First-principles data

Q: What does SG4 give for a (110) film of Mg3Zn2In (about 9 Å thick (on the ordered crystal's own axes)) (remark: doubtful)?
A: The density of states within about 0.2 eV of the Fermi level is 0.478 states/eV per atom.

Q: What does PBEsol give for Sc3VRu4(110) surface (P4/mmm, No. 123) (8.8 Å thick layer)?
A: The density of states within about 0.2 eV of the Fermi level is 0.878 states/eV per atom.

Task: estimate the r2SCAN+SOC result for the (010) surface of BaCaZn (C2/m) (6.7 Å film).
Answer: density of states within about 0.2 eV of the Fermi level 1.110 states/eV per atom

Q: What does PBEsol give for Mg6Ir2Ag (P-3m1, No. 164)?
A: The density of states within about 0.2 eV of the Fermi level is 0.427 states/eV per atom.